Calculations on the reaction SiH2Cl* → SiH2* + Cl* (decomposition of an adsorbed fragment; the group's Cl moves to a surface Si atom that is three or more bonds from its site, and its Si atom bonds to a surface Si atom that is two bonds from its site) at the two atoms of one dimer (Si-SiH2Cl and Si-Cl) on otherwise clean Si(001)-2×1, strained by −1.5% in its plane (2.29 nm² cell) with HSE06-D3(BJ)//r²SCAN+rVV10 (remark: r2SCAN+rVV10 missed its lab check on barriers; a state with two lone dangling bonds may have a lower, spin-polarized form; the reference surface relaxed to a lower form) yield an energy barrier of 0.45 eV and a barrier for the reverse reaction of 0.91 eV. Calculations on Al_i in ordered GeSe0.25S0.75 (P-1) (alloy with ordered site occupancies) with r²SCAN+rVV10 with HSE06 band edges (remark: a lower state may be missing; a charge may not be stable) yield a zero-phonon energy for electron capture at a centre of charge +2 of 1.13 eV.